Computed values

With SOGGA, we obtain for a neutral Pd vacancy defect in AsLa$_{2}$Pd (No. 63) (supercell size: 32 atoms, reference: pure elements) (remark: doubtful: it includes the strain energy of another functional's geometry) a formation energy of 1.64 eV.
Calculations on Ge$_{2}$Nb$_{2}$Ti (No. 127) with rMS-RPBEl yield a reflectance at 589 nm of 51.07 %, a refractive index at 589 nm of 3.158, an extinction coefficient at 589 nm of 2.920, a refractive index at 193 nm of 2.067 and an extinction coefficient at 193 nm of 2.712.